Calculated properties

We ran r²SCAN on Co₂RhIr₂ (space group Cmmm, No. 65) and found that its EFG asymmetry (Rh) is 0.71. When ZrNiRhIr (space group Pmmm, No. 47) is calculated with r²SCAN, the EFG asymmetry (Ni) is 0.09. When MoIr₂Ge₃ (space group Pmc2₁, No. 26) is calculated with r²SCAN, the EFG asymmetry (Mo) is 0.07. When Pd₂AuTe₄ (space group C2/m, No. 12) is calculated with r²SCAN+rVV10, the EFG asymmetry (Pd) is 0.29, the main component Vzz of the EFG tensor at Au is 6.10 ×10²¹ V/m² and the EFG asymmetry (Au) is 0.75. We ran r²SCAN+rVV10 on K₂Tl₂Te₂Se (space group C2/m, No. 12) and found that its EFG asymmetry (Te) is 0.03. We ran r²SCAN on Th₂CH (space group P3m1, No. 156) and found that its EFG asymmetry (C) is 0.03. When Ba3Mg2Ga4 (space group C2/m) is calculated with r²SCAN, the EFG asymmetry (Mg) is 0.53. When NbVNiPt (space group Pmmm, No. 47) is calculated with r²SCAN, the EFG asymmetry (Nb) is 0.65. When VFe₂Pt₈ (space group C2/m, No. 12) is calculated with r²SCAN, the EFG asymmetry (Fe) is 0.74. We ran r²SCAN on La₃NiIr₂Zn₃ (space group P6̄2m, No. 189) and found that its EFG asymmetry (La) is 0.73. We ran r²SCAN on LaIr₂P (space group Cmcm, No. 63) and found that its EFG asymmetry (La) is 0.15. We ran r²SCAN on Ta₂WAu (space group Cmmm, No. 65) and found that its EFG asymmetry (Ta) is 0.24 and its EFG asymmetry (W) is 0.52. When MgMnIr₂ (space group P4/mmm, No. 123) is calculated with r²SCAN, the EFG asymmetry (Mg) is 0.92, the magnitude of the Mg quadrupole coupling constant is 0.195 MHz and the highest-frequency Mg NQR line is 0.052 MHz. When AgAu3InGa (space group P21/m) is calculated with r²SCAN, the EFG asymmetry (Ag) is 0.00. When WRhPt (space group Imm2, No. 44) is calculated with r²SCAN, the EFG asymmetry (W) is 0.49, the main component Vzz of the EFG tensor at Pt is -7.22 ×10²¹ V/m² and the EFG asymmetry (Pt) is 0.72. We ran r²SCAN on CaNi₃PtB (space group P6/mmm, No. 191) and found that its EFG asymmetry (Ni) is 0.03, its main component Vzz of the EFG tensor at Pt is -10.1 ×10²¹ V/m² and its EFG asymmetry (Pt) is 0.00.